Calculated properties

- 4H-SiC (P63mc), Mg on Si's site next to interstitial F, 4H polytype, charge 0, spin 1/2, on the quasi-cubic site of Si, about Cs symmetry, nucleus: C with 3 Si at 1.81 to 1.83 Å and 1 Mg at 2.02 Å, 3.61 Å from the atom with the most spin, mean of 2 alike: r2SCAN on HSE06 geometries (remark: in a test radical the isotropic part was over 25% off the all-electron value) isotropic ¹³C hyperfine coupling a 5.29 MHz, axial ¹³C hyperfine coupling b (A∥ = a + 2b) 4.57 MHz
- diamond (carbon), (Be_C + Be_C) complex, charge +1, spin 1/2, about Cs symmetry, nucleus: C with 4 C at 1.54 Å, 2.45 Å from the atom with the most spin, mean of 2 alike: HSE06 isotropic ¹³C hyperfine coupling a 14.2 MHz, axial ¹³C hyperfine coupling b (A∥ = a + 2b) 4.48 MHz, net spin on the atom (in its Voronoi cell) 0.030 electrons, net s spin on the atom (in its PAW sphere) 0.003 electrons, net p spin on the atom (in its PAW sphere) 0.021 electrons